V$_2$Pt$_3$ (I4/mmm, #139), neutral Pt$_{V}$ center, periodic cell with 25 atoms by DFT-r2SCAN → D(E) averaged from about 0.4 eV below to about 0.4 eV above E$_F$ 0.832 states/eV per atom